[DD-RSH-CAM with spin-orbit coupling] thallium(I) sulfide (R3): theoretical excess of the least direct gap over the band gap by DD-RSH-CAM = 0.14 eV
[DD-RSH-CAM with spin-orbit coupling] AlGeTe (R-3m): theoretical excess of the least direct gap over the band gap by DD-RSH-CAM = 0.00 eV
[DD-RSH-CAM with spin-orbit coupling] BaGaAlSe4 (P4/nbm): theoretical excess of the least direct gap over the band gap by DD-RSH-CAM = 0.32 eV
[DD-RSH-CAM with spin-orbit coupling] aluminum arsenide: theoretical excess of the least direct gap over the band gap by DD-RSH-CAM = 0.94 eV